formula; system; theory; remark; segregation energy from the film's middle (negative if favorable) [eV per Al]
T-phase (P42/nmc) HfO2 (101) film with 6 layers of metal ions and vacuum on both sides; indexed on a 3.6 × 3.6 × 5.2 Å cell, bare, doped with 1 Al for Hf and 1 interstitial H per 45 Å² cell, dopants in the outermost cation layer; r2SCAN on r2SCAN+rVV10 geometries; "the same calculation in r2SCAN+rVV10 missed its lab check; includes the doped film's leaving its phase; the doped film is only metastable with the dopants in the middle"; -2.396